First-principles data

| Compound | Case | Method | Remark | ΔE$_{tot}$ w.r.t. the polar polymorph [meV per 5-atom cell] |
|---|---|---|---|---|
| monolayer α-In$_{2}$Se$_{3}$-type In$_{2}$SeTe$_{2}$ whose planes run Te, In, Se, In, Te from the bottom | in a form with sixfold metals and the middle anion off-centre, on the polar form's lattice | DFT (LDA) | not checked against measurements; the gap closes away from the polar form, so it's sensitive to the k-mesh | 99.80 |
| single quintuple layer of AlGaTe$_{3}$ in the α-In$_{2}$Se$_{3}$ type with Te-Al-Te-Ga-Te atomic sheets from the bottom | relative to the fourfold-metal-below polar form and on its lattice, a polar AbBaC stacking | r2SCAN+rVV10 | not checked against measurements; the gap closes away from the polar form, so it's sensitive to the k-mesh; the polar form is unstable | -1.27 |
| monolayer α-In$_{2}$Se$_{3}$-type Al$_{2}$Se$_{2}$Te whose planes run Se, Al, Te, Al, Se from the bottom | in a form that is polar, but stacked as AbBaC, on its own relaxed lattice | DFT-PBEsol | not checked against measurements; the gap closes away from the polar form, so it's sensitive to the k-mesh | -11.68 |
| monolayer α-In$_{2}$Se$_{3}$-type Ga$_{2}$Se$_{2}$Te whose planes run Se, Ga, Te, Ga, Se from the bottom | in a form that is polar, but stacked as AbBaC, on its own relaxed lattice | DFT (LDA) | not checked against measurements; rough, as the gap is nearly or fully closed; the gap closes away from the polar form, so it's sensitive to the k-mesh; the polar form is unstable | 0.33 |
| one-layer AlGaSSe$_{2}$ sheet isostructural with α-In$_{2}$Se$_{3}$, atomic layers Se-Al-S-Ga-Se counted from the bottom | polar form taken as the one with the 4-coordinated metal below, here a different polar stacking, AbBaC, on its own optimized lattice | r2SCAN+rVV10 | not checked against measurements; the polar form has no barrier to reversal | 1.84 |